| Crystal | Symmetry | Theory | Isotropic shear modulus μ (Hill approximation) [GPa] | Young's modulus E in the Hill approximation [GPa] | Hill-averaged Poisson ratio |
|---|---|---|---|---|---|
| C20F18N4 | P-1 | PET-MAD-S 1.6+D3(BJ) (machine-learned potential) | 2.58 | 7.10 | 0.374 |